DFT results

| crystal | space group | system | functional | remark | net spin moment [Bohr magnetons per atom] | expt. |
|---|---|---|---|---|---|---|
| CoAgCu₂ | Pmm2, orthorhombic | uniaxially strained by -0.8% along [001] | LDA | - | 0.4 | - |
| FeCo₂Ni | C2/m, monoclinic | uniaxially strained by -1.5% along [010] | PBE | - | 1.6 | - |
| Mn₂PtNi₅ | P4/mmm, tetragonal | uniaxially strained by -3% along [100] | BLYP | - | 1.2 | - |
| CaCu5-type LaCo₅ | P6/mmm, hexagonal | - | MS2 | - | 1.3 | saturation moment per atom = 1.18 μB (CaCu5 type) |
| MoReSe₃Te | P3m1, trigonal | external pressure of 6 GPa | LDA | - | 0.0 | - |
| Cu2FeSiTe4 | Fmm2 | - | PBEsol | - | 0.0 | - |
| TaMnGe₄ | C2/m, monoclinic | uniaxially strained by +1.2% along [010] | PBEsol | - | 0.2 | - |
| Sr₂RuNbO₆ | P4/mmm, tetragonal | under biaxial strain of +3% in the (001) plane | SCAN | - | 0.0 | - |
| cobalt aluminide | R3̄m, rhombohedral | - | LDA | - | 0.6 | - |
| ferrite (iron) | - | external pressure of 8 GPa | RPBE | - | 2.2 | Fe (bcc, Im-3m) at ambient pressure: saturation moment per atom = 2.2 μB |
| La₂CoTiO₆ | P4/mmm, tetragonal | - | vdW-DF | doubtful | 0.1 | - |
| V3Mn3Sn2 | Pm | +2% uniaxial strain along [010] | LDA | - | 0.4 | - |
| Co₄Pt₃Pd | Pmmm, orthorhombic | external pressure of 12 GPa | PBEsol | - | 1.1 | - |
| SmKO₂ | P6₃/mmc, hexagonal | - | SCAN | - | 1.2 | - |
| Fe₂PtNi | Pmmm, orthorhombic | under biaxial strain of +1% in the (001) plane | LDA | - | 1.6 | - |
| VFe₃N | Pm3̄m, cubic | - | rSCAN | doubtful | 0.8 | - |